compound	symmetry	functional	result
RbAg<sub>3</sub>SeS	C2/m, monoclinic	DFT (r2SCAN)	cell volume per atom 24.1 A^3/atom
Hf<sub>6</sub>Cu<sub>7</sub>Zn<sub>16</sub>	Fm-3m, cubic	DFT (r2SCAN)	formation energy from the elements -0.24 eV/atom
SbSBr	Pnma	r²SCAN+rVV10	pressure coefficient of the band gap dE_g/dP -47.9 meV/GPa; computed dE_g/d ln V 1.08 eV; computed slope of the minimum direct gap vs. ln(V/V<sub>0</sub>) -0.03 eV; bulk modulus B 22.6 GPa
anti-K2NiF4-type Ca<sub>4</sub>Sb<sub>2</sub>O	-	r²SCAN+rVV10	m<sub>e</sub>* (DOS) 0.32 m_0; conduction-band effective DOS at 300 K 4.6e+18 cm⁻³; CB1–CB2 separation 0.52 eV; hole effective mass m<sub>h</sub>* 0.45 m_0; DOS effective mass m*<sub>DOS</sub> (holes) 0.86 m_0; 300 K effective density of valence-band states N<sub>V</sub> 2e+19 cm⁻³